Simulation summary

NbPt2Se2STe3 [Cm, no. 8] | r²SCAN+rVV10 | mean distance from Se to its 3 nearest neighbours 2.557 Å | mean distance from S to its 3 nearest neighbours 2.451 Å
Zr4AsSe2S3 [C2/m, no. 12] | DFT (r2SCAN) | mean distance from Se to its 3 nearest neighbours 2.688 Å | mean distance from S to its 3 nearest neighbours 2.601 Å
TaMo2Se3S3 [Cm, no. 8] | r²SCAN+D3(BJ) | mean distance from Se to its 3 nearest neighbours 2.548 Å | mean distance from S to its 3 nearest neighbours 2.418 Å
Zn2SnSeS3 [Cm] | hybrid DFT (HSE06) | mean distance from Se to its 3 nearest neighbours 2.492 Å | mean distance from S to its 3 nearest neighbours 2.378 Å
InCuHfSe3 [P2_1/m, no. 11] | DFT (r2SCAN) | mean distance from Se to its 3 nearest neighbours 2.599 Å
Ga2SeS [Cm] | r²SCAN+D3(BJ) | mean distance from Se to its 3 nearest neighbours 2.443 Å | mean distance from S to its 3 nearest neighbours 2.339 Å
PdNb2Se6 [C2/m, no. 12] | r²SCAN+D3(BJ) | mean distance from Se to its 3 nearest neighbours 2.594 Å
ordered WSe0.25S1.75 [Cm, no. 8] | r²SCAN+D3(BJ) | mean distance from Se to its 3 nearest neighbours 2.523 Å | mean distance from S to its 3 nearest neighbours 2.406 Å
ordered Zr0.5Ti0.5Se0.25S1.75 [Cm, no. 8] | r²SCAN+D3(BJ) | mean distance from Se to its 3 nearest neighbours 2.606 Å | mean distance from S to its 3 nearest neighbours 2.494 Å
ordered Cd2SnSe0.5S3.5 [Pm, no. 6] | hybrid DFT (HSE06) | mean distance from Se to its 3 nearest neighbours 2.609 Å | mean distance from S to its 3 nearest neighbours 2.505 Å
ordered In0.75Ga0.25Te0.25Se0.75 [Pm, no. 6] | r²SCAN+D3(BJ) | mean distance from Se to its 3 nearest neighbours 2.609 Å | mean distance from Te to its 3 nearest neighbours 2.793 Å
Ti2ZrMoSe3S5 [Cm, no. 8] | r²SCAN+rVV10 | mean distance from Se to its 3 nearest neighbours 2.572 Å | mean distance from S to its 3 nearest neighbours 2.475 Å
InGa5TeSeS4 [Cm, no. 8] | r²SCAN+D3(BJ) | mean distance from Se to its 3 nearest neighbours 2.468 Å | mean distance from S to its 3 nearest neighbours 2.377 Å
ordered NbTe0.5Se0.5S [Pm, no. 6] | rVV10 | mean distance from Se to its 3 nearest neighbours 2.614 Å | mean distance from Te to its 3 nearest neighbours 2.845 Å
ordered Pt2AgSe0.5S2.5 [Cm, no. 8] | DFT (r2SCAN) | mean distance from Se to its 3 nearest neighbours 2.474 Å | mean distance from S to its 3 nearest neighbours 2.366 Å
W3Se4STe [P1, no. 1] | HSE06+D3 | mean distance from Se to its 3 nearest neighbours 2.519 Å
ordered WSe0.5S0.25Te1.25 [Cm, no. 8] | r²SCAN+rVV10 | mean distance from Se to its 3 nearest neighbours 2.547 Å | mean distance from S to its 3 nearest neighbours 2.428 Å
Hf6P3SeS5 [Cm] | r²SCAN+D3(BJ) | mean distance from Se to its 3 nearest neighbours 2.651 Å | mean distance from S to its 3 nearest neighbours 2.532 Å
HfZr2S2Te3Se [Cm, no. 8] | r²SCAN+D3(BJ) | mean distance from Se to its 3 nearest neighbours 2.687 Å | mean distance from Te to its 3 nearest neighbours 2.895 Å
ordered CrGaSe0.5S2.5 [Cm, no. 8] | r²SCAN+rVV10 | mean distance from Se to its 3 nearest neighbours 2.443 Å | mean distance from S to its 3 nearest neighbours 2.369 Å
Sn4Ge4SeS7 [P1] | r²SCAN+rVV10 | mean distance from Se to its 3 nearest neighbours 2.618 Å
W6S8TeSe3 [Cm, no. 8] | rev-vdW-DF2 | mean distance from Se to its 3 nearest neighbours 2.529 Å | mean distance from Te to its 3 nearest neighbours 2.710 Å
Ti2ZrMoSe8 [C2/m, no. 12] | r²SCAN+rVV10 | mean distance from Se to its 3 nearest neighbours 2.592 Å
MgAl2Se2S2 [C2] | hybrid DFT (HSE06) | mean distance from Se to its 3 nearest neighbours 2.458 Å | mean distance from S to its 3 nearest neighbours 2.329 Å